{"formula": "antipolar orthorhombic (Pbca) Hf0.5Zr0.5O2 with Zn on 3.12% of the cation sites and compensating vacancies on 1.56% of the O sites", "case": "stress-free, one quasi-random Zr16Hf15ZnO63 cell", "xc": "GGA-PBEsol", "remark": "not checked against measurements", "E − E_Pca2_1 [meV per formula unit]": -9.3}
{"formula": "interstitial H in amorphous In-Zn oxide (In:Zn = 5:1)", "case": "mean over sites", "xc": "HISS", "remark": "a learned potential made the glass; not checked against measurements; leaves out levels buried in the valence band, so may be too shallow; some of its traps are shallow in r2SCAN, and may ionise in a larger cell", "filled Kohn-Sham defect level relative to the conduction band minimum (charge -1, as a hydroxyl beside two trapped electrons) [eV]": -0.92}